Calculated properties

[DFT (LDA)] FeSeS in P213 (remark: doubtful: it includes the strain energy of another functional's geometry): ΔH_f = -0.64 eV atom⁻¹
[DFT-PBEsol] SrGaAlSe4 in P4/nbm: ΔH_f = -1.15 eV atom⁻¹
[HSE06+D3(BJ)] S2 Ta1 Te2 W1 in P6̄m2: ΔH_f = -0.70 eV atom⁻¹
[DFT-PBEsol] Al4 Ga1 N10 Sc4 Y1 in C2: ΔH_f = -1.49 eV atom⁻¹
[mBEEF] Ru3PtAl4 in R-3m (remark: doubtful: it includes the strain energy of another functional's geometry): ΔH_f = -1.03 eV atom⁻¹
[AM05] Ag3 Mg4 Pd2 in P3̄m1 (remark: doubtful: it includes the strain energy of another functional's geometry): ΔH_f = -0.39 eV atom⁻¹
[MACE-MPA-0 (machine-learned potential)] Ge3 Hf3 Ti1 Zr2 in Amm2: ΔH_f = -0.64 eV atom⁻¹
[PET-OMAD-S (machine-learned potential)] Ag1 Ba1 Pd1 Sr1 in F4̄3m: ΔH_f = -0.31 eV atom⁻¹
[DFT-PBEsol] YZn4Ga2 in Cmmm: ΔH_f = -0.31 eV atom⁻¹
[DFT-PBEsol] ZrPdAg in I4mm: ΔH_f = -0.49 eV atom⁻¹
[DFT-r2SCAN] PbGe3Sn8S8Te2Se2 in Cm: ΔH_f = -0.33 eV atom⁻¹
[DFT-PBEsol] Al1 Co2 Fe2 in R3̄m: ΔH_f = -0.24 eV atom⁻¹
[HSE06+D3(BJ)] Sb2Se5 in C2/m: ΔH_f = -0.06 eV atom⁻¹
[DFT-r2SCAN] Ge4 Hf3 Sb4 Sc1 in I4mm: ΔH_f = -0.53 eV atom⁻¹
[GAM] Ba2 Ca1 Ga4 Mg1 Pt4 in C2/m (remark: doubtful: it includes the strain energy of another functional's geometry): ΔH_f = -0.54 eV atom⁻¹
[DFT-HSE06] La2Cr4SiGe3C2 in I4mm (remark: doubtful: it includes the strain energy of another functional's geometry): ΔH_f = -0.24 eV atom⁻¹
[PET-OMat-S (machine-learned potential)] Ru6Pt4CuNiAl4 in I4/mmm: ΔH_f = -0.19 eV atom⁻¹
[DFT-PBEsol] As1 Au4 Ba2 P3 Sr2 in C2 (remark: doubtful: it relaxed to a cell whose proportions differ from the given one's by over 8%): ΔH_f = -0.85 eV atom⁻¹
[vdW-DF-cx] diindium pentatelluride(II) in C2/c, 2D slab, 1-layer slab (remark: doubtful: it includes the strain energy of another functional's geometry): ΔH_f = -0.06 eV atom⁻¹
[WC] CaAl2Se4 in I422 (remark: doubtful: it includes the strain energy of another functional's geometry): ΔH_f = -1.18 eV atom⁻¹
[TM] Co1 Mo1 Ni1 in P3m1 (remark: doubtful: it includes the strain energy of another functional's geometry): ΔH_f = 0.25 eV atom⁻¹
[PET-OMat-S+D3(BJ) (machine-learned potential)] Ag2 Pt4 S3 Se3 in P3m1: ΔH_f = -0.33 eV atom⁻¹
[DFT (LDA)] B8 Fe6 Ni1 Pt1 in C2 (remark: doubtful: it includes the strain energy of another functional's geometry): ΔH_f = -0.40 eV atom⁻¹
[PET-OMAD-S (machine-learned potential)] Nb1 Se6 Sn2 in C2/m (remark: doubtful: it includes the strain energy of another functional's geometry): ΔH_f = -0.46 eV atom⁻¹
[vdW-DF2] hexagonal WO3 in P6/mmm (remark: doubtful: it includes the strain energy of another functional's geometry): ΔH_f = -2.43 eV atom⁻¹; vs experiment: WO3 (monoclinic, P21/c): formation enthalpy = -842.7 kJ/mol, or -2.184 eV/atom (298 K)
[DFT-PBEsol] Au2 Cu3 in Immm: ΔH_f = -0.01 eV atom⁻¹
[rVV10] In1 Sb5 Te9 in Cm, 2D slab, 1-layer slab: ΔH_f = -0.05 eV atom⁻¹
[MS0] Mo1 Pt4 Si6 W1 in Pm: ΔH_f = -0.49 eV atom⁻¹
[DFT-PBEsol] Ag2 Bi1 K2 Na2 Sb1 in Pm: ΔH_f = -0.30 eV atom⁻¹
[DFT-r2SCAN] Cd4 Mg1 S6 Zn1 in P1: ΔH_f = -0.96 eV atom⁻¹
[DFT (LDA)] HfNb2Te6 in C2/m (remark: doubtful: it includes the strain energy of another functional's geometry): ΔH_f = -0.53 eV atom⁻¹
[DFT-PBEsol] S8 Ta4 V1 in Cm: ΔH_f = -1.05 eV atom⁻¹